gas-phase dissociative ionization e⁻ + MgCp(NHtBu) → Mg(NHtBu) + Cp⁺ + 2 e⁻ by PBE0-D3(BJ)//ωB97X-D3(BJ) (remark: not checked against measurements) -> minimum energy thermochemically required for the reaction at 0 K 11.71 eV
zircon-type hafnium orthosilicate, silicon-silicon pair (Si<sub>Hf</sub>–Si<sub>Hf</sub>), charge +3, spin 3/2, about C1 symmetry, nucleus: O with 1 Si at 1.64 Å and 2 Hf at 2.15 to 2.22 Å, 4.43 Å from the atom with the most spin by HSE -> Fermi contact hyperfine coupling a<sub>iso</sub> of ¹⁷O -3.92 MHz, anisotropic ¹⁷O hyperfine coupling constant b (A∥ = a + 2b) -3.84 MHz, ¹⁷O quadrupole coupling constant -2.43 MHz, η<sub>Q</sub> 0.81, ∫(ρ↑ − ρ↓) dV over the atom's Voronoi cell 0.062 electrons, s-projected spin magnetization within the atom's PAW sphere 0.002 electrons
shorted metal-ferroelectric-metal structure of Pca2_1 Hf<sub>0.5</sub>Zr<sub>0.5</sub>O<sub>2</sub>(111) with Ru(0001) as top and bottom electrodes, 6 cation planes thick, ordered alloy, hcp Ru strained to fit the film, single domain, polarization counted from cubic fluorite, with Ga in place of all the outermost cations and 1/2 O removed for each outermost cation at its top interface, polarized toward the top interface, planes counted from the interface that the polarization points away from by r²SCAN+rVV10 (remark: not checked against measurements; an interface reacted) -> mean Bader charge per cation in cation plane 1 2.58 e, mean Bader charge per cation in cation plane 2 2.67 e, mean Bader charge per cation in cation plane 3 2.68 e, mean Bader charge per cation in cation plane 4 2.68 e, mean Bader charge per cation in cation plane 5 2.67 e, mean Bader charge per cation in cation plane 6 1.51 e
amorphous SiO<sub>2</sub> with a surface OH density of 4.1 nm⁻², band of the bend of OH bonded to Hf and Si (one mode per cell) at the reacting site before the step O-H* + O-HfI3* → (O)2HfI2* + HI (earlier: HfI4 binds at O-H and loses I as HI), 1.5 nm² supercell by GGA-PBEsol (remark: not checked against measurements; one small patch, and a learned potential made the glass; rough, from few k-points) -> total in-plane IR intensity per cell (both components added) 73 km/mol